## La$_{2}$CuAu in Amm2, orthorhombic
revTPSS results
remark: doubtful: it includes the strain energy of another functional's geometry
E$_{form}$: -0.4 eV/atom